Computed values

DFT (r2SCAN) gives a substitutional platinum impurity at the indium site in indium(III) phosphide (InP) (lowest-energy configuration for each charge state) (remark: the spin is unsure) a lowest principal value of the elastic dipole (positive if it expands the crystal) (charge -1, Fermi level at the valence band top) of -8.3 eV, a middle principal value of the elastic dipole (positive if it expands the crystal) (charge -1, Fermi level at the valence band top) of -7.8 eV and a highest principal value of the elastic dipole (positive if it expands the crystal) (charge -1, Fermi level at the valence band top) of -1.9 eV.

PBEsol with a finer k-mesh on r²SCAN+rVV10 geometries predicts that a wurtzite-phase Al0.67Sc0.33N(0001) layer between two molybdenum (110) contacts held at the same potential (8 cation planes thick, ordered alloy with zigzag chains of the rarer cation, bcc Mo strained to fit the film, single domain, with 1/3 F added for each outermost cation at its top interface, polarized away from the top interface) (remark: not checked against measurements; an interface reacted; includes any change in the interface's reconstruction) has an energy change from the stoichiometric interface (relative to F2 at 0 K, uncorrected) of -3.38 eV per F added.

RPBE//r²SCAN+rVV10 predicts that the etch step *W + *OH + HCl(g) → *W-Cl + H2O(g) (HCl turning OH into H2O; once the site has reacted with 1 HCl) on clean monoclinic WO3(001) surface (simulation cell with a 1.08 nm² cross-section parallel to the surface) (remark: not checked against measurements; other bonds change too) has a reaction energy (from the separated reactants to the separated products, at the best site found) of 0.34 eV.

ωB97M-V/SMD//B3LYP-D4 gives the aqueous oxidation of the Si-Si bond of SiH(SiH3)2-SiH3 (a cluster model of silicon) by HO2⁻ (4 further explicit waters, etchant at 1 mol/L, multistep oxidation) (remark: this method missed its lab check) a Gibbs energy barrier at 25 °C (largest rise from the reactants or any minimum reached first) of 51.4 kJ/mol, a log10 of the Eyring rate per bond in s⁻¹ (25 °C, 1 mol/L of etchant) of 3.8 and a log10 of the second-order Eyring rate constant per bond in L mol⁻¹ s⁻¹ (25 °C, dilute limit) of 3.8.

DD-PBE0 on HSE06 geometries gives the complex formed by a substitutional fluorine impurity at the oxygen site and a substitutional nitrogen impurity at the oxygen site in cassiterite (stannic oxide) (charge +1, spin 1/2, about C2v symmetry, nucleus: Sn with 5 O at 2.03 to 2.07 Å and 1 N at 2.15 Å, 2.15 Å from the atom with the most spin) (remark: the isotropic part lacks core polarization) an isotropic ¹¹⁹Sn hyperfine coupling a of 241 MHz and an axial ¹¹⁹Sn hyperfine coupling b (A∥ = a + 2b) of 8.38 MHz.

TASK predicts that V_O–2H complex near the interface of a-SiO2 on a-InGaZnO4 (5.6 Å into the a-SiO2 from interface 2) (remark: one site in one model; shallow levels aren't counted; the passivant doesn't stay bonded at the defect; includes a wider rearrangement of the stack; its depth differs with its charge) has a stable charge with the Fermi level at the VBM of amorphous InGaZnO4 of 4 e and a stable charge with the Fermi level at the CBM of amorphous InGaZnO4 of 0.00 e.

RPBE//rev-vdW-DF2 gives SiCl2* → SiCl* + Cl* on Si-terminated Mo3Si(110) with 14.8 Si/nm² preadsorbed (1.35 nm² of surface per periodic cell) (remark: not checked against measurements; an adsorbed state may be short-lived; the surface itself rearranges; the layer rearranges into a higher form than its reference, and a lower one may exist; the layer has a lower arrangement that the search missed) a reaction energy (each species adsorbed separately) of -0.09 eV.

DFT (r2SCAN) predicts that a Ga atom (neighbours O at 1.92, 1.92, 1.93, 1.94 and 2.02 Å; nearest metal Zn at 3.11 Å; 4.55 Å from the defect) at an O vacancy with one H 2.8 Å away (charge 0; as H on metal; the missing O was bonded to 1 In, 1 Ga and 2 Zn; the metals nearest to the vacant site are Ga at 2.0 Å, In at 2.0 Å, Zn at 2.2 Å, Zn at 2.5 Å and In at 3.6 Å) in a-InGaZnO (In:Ga:Zn = 3:2:1) (remark: not checked against measurements; a learned potential made the glass; it may ionize in a larger cell; this method's Ga and In couplings were 30 to 70% too small in two measured radicals; the isotropic part lacks core polarization; this form is never the stable one in HSE06) has an isotropic ⁶⁹Ga hyperfine coupling of 112 MHz, a principal ⁶⁹Ga hyperfine value (smallest in size) of 108 MHz, a principal ⁶⁹Ga hyperfine value (middle in size) of 108 MHz and a principal ⁶⁹Ga hyperfine value (largest in size) of 121 MHz.

HSE06-D3(BJ)//r²SCAN+rVV10 gives the reaction OH* + H* → H2O(g) (recombinative desorption) at two neighbouring top atoms (In-OH and In-H) on InN(0001) with co-adsorbed H on surrounding sites (three-quarters of the surface atoms H-terminated, A = 1.30 nm² per cell) (remark: r2SCAN+rVV10 missed its lab check on barriers; the surface rearranged as it relaxed) an activation barrier of 1.30 eV and an overall barrier (largest rise from any state to a later one, desorption included) of 1.37 eV.

HSE06 on r²SCAN geometries predicts that InGaZnO4:Se (R3m, 11.1% substitution on the Ga site, [Se] = 1.4×10²¹ cm⁻³) (Ga and Zn on separate crystal planes, periodically arranged neutral dopants, cell fixed to the undoped r2SCAN one, site point group m, spin-orbit interaction omitted) (remark: not checked against measurements; another form is close in energy, and other methods may prefer it) has a calculated mean energy of the second-lowest minority-spin impurity band in the gap (above the valence band edge) of 3.21 eV, a calculated bottom of the second-lowest minority-spin impurity band in the gap (above the valence band edge) of 3.16 eV, a calculated top of the second-lowest minority-spin impurity band in the gap (above the valence band edge) of 3.24 eV, a filling of the second-lowest minority-spin impurity band in the gap of 0.0 %, a share on Se of the second-lowest minority-spin impurity band in the gap of 53 % and a share on Se's neighbors of the second-lowest minority-spin impurity band in the gap of 29 %.

RPBE//rev-vdW-DF2 gives CH3CH(CH3)NCHCH3 on Al-terminated Ni2Al3(10-11) (remark: the same calculation in rev-vdW-DF2 missed its lab check) an adsorption energy (negative if bound) of -1.06 eV and a formation energy (against CH4(g), NH3(g) and H2(g)) of 4.18 eV.

hybrid DFT (HSE06) gives the complex formed by a substitutional boron impurity at the silicon site and a copper interstitial in α-quartz silicon dioxide (space group #154) (total spin moment of 1 μB in the -1 charge state and 0 μB in the -2 charge state, with a metastable structure in the -1 charge state) (remark: it has rearranged away from the named sites; one charge is never the lowest (negative U); such energies were too low in their lab check) a vertical emission energy if radiative (electron capture at charge -1) of 1.91 eV, a vertical photoionization energy (electron release from charge -2) of 4.17 eV, a vertical emission energy if radiative (hole capture at charge -2) of 3.65 eV and a vertical photoionization energy (hole release from charge -1) of 5.91 eV.

DFT (r2SCAN) predicts that the complex formed by substitutional aluminum and a lithium interstitial in germanium (Ge) (lowest-energy configuration for each charge state) has a lowest principal value of the elastic dipole (positive if it expands the crystal) (charge 0) of 3.6 eV, a middle principal value of the elastic dipole (positive if it expands the crystal) (charge 0) of 3.6 eV and a highest principal value of the elastic dipole (positive if it expands the crystal) (charge 0) of 5.1 eV.

G0W0@ωB97X-D3(BJ)//ωB97X-D3(BJ) predicts that gaseous GeH3I (name: iodogermane) has a binding energy of occupied level 1 (counted from the highest, with levels of like energy grouped) of 9.9 eV, a binding energy of occupied level 2 (counted from the highest, with levels of like energy grouped) of 11.7 eV, a binding energy of occupied level 3 (counted from the highest, with levels of like energy grouped) of 13.1 eV and a binding energy of occupied level 4 (counted from the highest, with levels of like energy grouped) of 18.6 eV.

DFT (r2SCAN) gives (101) cleavage of gallia (Ga2O3) (space group #12) (β-Ga2O3 structure, b < c < a, β = 104°) (remark: this method missed its lab check; may depend on the slab's thickness; the clean faces are a reconstruction, which may need heat to form; leaves out plastic flow and lattice trapping) a Griffith mode-I fracture toughness (lowest over the crack front's directions) of 0.85 MPa m^0.5 and a Griffith mode-I fracture toughness (highest over the crack front's directions) of 0.88 MPa m^0.5.

RPBE//rev-vdW-DF2 gives atomic H adsorbed on Ru/Si-terminated CsCl-type RuSi(110) precovered with 3.1 Cl per nm² (0.97 nm² cell) (remark: the same calculation in rev-vdW-DF2 missed its lab check on clean surfaces) a formation energy (against H2(g)) of -0.13 eV and a change in adsorption energy from the clean surface (positive if weaker) of -0.04 eV.

HSE06-D3(BJ)//r²SCAN+rVV10 gives the reaction Al* + 3 F* + 3 HBr(g) → Al vacancy + AlBr3(g) + 3 HF(g) at a top Al atom (originally bonded to 6 F) on α-AlF3(01-12) at its sixfold site (1.92 nm² cell) (remark: r2SCAN+rVV10 missed its lab check on which materials etch) an overall reaction energy per atom removed of 5.69 eV.

DFT (r2SCAN) predicts that a substitutional zinc impurity at the aluminum site in intermetallic IrAl (space group #221) (remark: not checked against measurements; the ideal crystal is unstable in this method) has a solution energy (against bulk Zn and bulk Al) of 0.88 eV.

PBEsol on HSE06 geometries predicts that a substitutional lanthanum impurity at the hafnium site in hafnium zirconate (HfZrO4) (space group #7) (polar orthorhombic phase, Hf and Zr in alternate (001) planes, charge +2, spin 3/2, about C1 symmetry, nucleus: Zr with 7 O at 2.03 to 2.28 Å, 8.26 Å from the atom with the most spin) (remark: a lower, rearranged state exists; the defect's images may have set the spin's place) has a quadrupole coupling eQVzz/h of ⁹¹Zr of 22.5 MHz and a net spin on the atom (in its Voronoi cell) of 0.008 electrons.

harmonic transition-state theory on r²SCAN+rVV10//rev-vdW-DF2 gives adsorbed Co(CO)3(NO) splitting into adsorbed Co(CO)2(NO) and adsorbed CO on the Si-terminated (111) facet of CoSi2, precovered with 2.7 N(CH3)2 nm⁻² (1.12 nm² of surface per periodic cell) (remark: the same calculation in rev-vdW-DF2 missed its lab check on clean surfaces' barriers; any barrier to entering the layer is left out; DFT didn't follow the whole path; may be too fast, as any rise to the separated fragments isn't counted) a log10 of the reaction probability per collision from the gas (300 °C, if the layer doesn't block it) of -3.5.

LAK on r²SCAN geometries predicts that an O atom (bonded to 3 Ga; 3.95 Å from the defect) at interstitial H (charge -1; as a hydroxyl; nearest metals In at 2.5 Å, Ga at 2.6 Å, Ga at 2.6 Å, In at 3.0 Å and Ga at 3.2 Å) in amorphous In-Ga oxide (In:Ga = 1:5) (remark: such values missed their lab check; a learned potential made the glass; metals trap two of the electrons, and in HSE06 such forms are almost never as stable as charge +1) has a quadrupole coupling C_Q of ¹⁷O of 4.58 MHz.

LC-ωPBE-D3(BJ)/SMD//B3LYP-D4 gives the reaction of the F⁻ anion with SiF3–NHCH3 (model compound for SiCN) that cleaves the Si–N linkage in water (1 M etchant, 3 more waters treated explicitly, associative channel) (remark: this method missed its lab check) a Gibbs energy of the reactant complex relative to the separated reactants (25 °C) of 28.7 kJ/mol, a Gibbs energy of the first intermediate relative to the separated reactants (adduct, 25 °C) of -20.2 kJ/mol, a Gibbs energy of the second intermediate relative to the separated reactants (adduct, 25 °C) of 18.6 kJ/mol, a Gibbs energy of the third intermediate relative to the separated reactants (adduct, 25 °C) of -74.2 kJ/mol, a Gibbs energy of the fourth transition state relative to the separated reactants (Si-N breaks, 25 °C) of -24.5 kJ/mol and a Gibbs energy of the product complex relative to the separated reactants (25 °C) of -69.5 kJ/mol.

optB88-vdW//rev-vdW-DF2 predicts that Si2Cl6 adsorbed on Si-terminated NbSi2(10-12) precovered with 13.7 F per nm² (1.53 nm² cell) (remark: the same calculation in rev-vdW-DF2 missed its lab check on clean surfaces; the surface itself rearranges; may include a further rebuilding of the surface) has an adsorption energy (negative if bound) of -0.77 eV and a change in adsorption energy from the clean surface (positive if weaker) of -0.10 eV.

r²SCAN on HSE06 geometries gives the complex formed by a substitutional aluminum impurity at the yttrium site and an oxygen vacancy in cubic yttrium(III) oxide (space group #206) (charge +1, spin 1/2, on the Y site with 6 O at a mean 2.28 Å, about C1 symmetry, nucleus: Al with 4 O at 1.83 to 1.88 Å, part of the defect, 3.72 Å from the atom with the most spin) (remark: the isotropic part lacks core polarization) an isotropic ²⁷Al hyperfine coupling a of -4.27 MHz and an axial ²⁷Al hyperfine coupling b (A∥ = a + 2b) of 0.75 MHz.